We ran r²SCAN on Ni3Ga2Sn (P-6m2) and found that its magnetic moment is 0.00 μB per atom.
When B4CsO6 (Pbam, no. 55) is calculated with r²SCAN, the magnetic moment is 0.00 μB per atom.
We ran r²SCAN on FLa6N5 (C2/c, no. 15) and found that its magnetic moment is 0.00 μB per atom.
We ran r²SCAN on Ba8GdNaO32Sr6 (P1, no. 1) (remark: the magnetic order is undecided) and found that its magnetic moment is 0.15 μB per atom.
We ran r2SCAN+rVV10 on Mg2Al2S5 (P-3m1) and found that its magnetic moment is 0.00 μB per atom.
When Al2CoY (Cmcm, no. 63) is calculated with r²SCAN, the magnetic moment is 0.00 μB per atom.
We ran r²SCAN on B2N4Sr3 (Cmmm, no. 65) and found that its magnetic moment is 0.00 μB per atom.
We ran r2SCAN+rVV10 on Ba3Ga2C12 (P-6m2) and found that its magnetic moment is 0.00 μB per atom.
We ran r²SCAN on CoGa5Ho (P4/mmm, no. 123) (remark: 4f moments left out) and found that its magnetic moment is 0.00 μB per atom.
When BaPtSe2 (Cmcm) is calculated with r2SCAN+rVV10, the magnetic moment is 0.00 μB per atom.
We ran r²SCAN on ordered W0.375Mo0.625 (Pmm2, no. 25) and found that its magnetic moment is 0.00 μB per atom.
When GaSiTe (P6_3mc, no. 186) is calculated with r2SCAN+D4, the magnetic moment is 0.00 μB per atom.
We ran r²SCAN on CaAl2SiO6 (P21/c) and found that its magnetic moment is 0.00 μB per atom.
When CaTeF6 (Fm-3m) is calculated with r2SCAN0, the magnetic moment is 0.00 μB per atom.
When Co3NiSi4 (P2_1, no. 4) is calculated with r²SCAN, the magnetic moment is 0.00 μB per atom.
We ran r²SCAN on Ca8GeHf3O16 (P2_1/m, no. 11) and found that its magnetic moment is 0.00 μB per atom.
We ran r2SCAN+D4 on Pt13Te15 (R3m, no. 160) and found that its magnetic moment is 0.00 μB per atom.
We ran r²SCAN on Bi2Mo2Ta3 (P4/mmm, no. 123) and found that its magnetic moment is 0.00 μB per atom.
We ran r2SCAN+rVV10 on BiNa3Se4 (I-43m, no. 217) and found that its magnetic moment is 0.00 μB per atom.
We ran r²SCAN on Ag2Be3O4 (R-3m, no. 166) and found that its magnetic moment is 0.00 μB per atom.
We ran r²SCAN on Zr5Sn3C (P63/mcm) and found that its magnetic moment is 0.00 μB per atom.
We ran r2SCAN+rVV10 on AgAlS2 (Pmc2_1, no. 26) and found that its magnetic moment is 0.00 μB per atom.
We ran r2SCAN+U on CuFe5O9 (P-1, no. 2) and found that its magnetic moment is 0.20 μB per atom.
When Be24GeTe32Zn7 (P-43m, no. 215) is calculated with r2SCANh, the magnetic moment is 0.00 μB per atom.
We ran r²SCAN on GePt6Rh (Cmcm, no. 63) and found that its magnetic moment is 0.00 μB per atom.
We ran HSE06 on HLa2O6Ta (P2_1, no. 4) and found that its magnetic moment is 0.00 μB per atom.
When Pd6Ge5Sb (P21/m) is calculated with r²SCAN, the magnetic moment is 0.00 μB per atom.
We ran r²SCAN on GdO16Sn11Sr4 (P1, no. 1) and found that its magnetic moment is 0.00 μB per atom.
We ran r²SCAN on Zr (R-3m, no. 166) and found that its magnetic moment is 0.00 μB per atom.
When Hf2NiRuSb2 (I-42d, no. 122) is calculated with r²SCAN, the magnetic moment is 0.00 μB per atom.
We ran r²SCAN on Al4Au2CoOs2 (I4mm, no. 107) (remark: the magnetic order is undecided) and found that its magnetic moment is 0.05 μB per atom.
When Br3Hg2I5Mo3 (P-1, no. 2) is calculated with r2SCAN+rVV10, the magnetic moment is 0.00 μB per atom.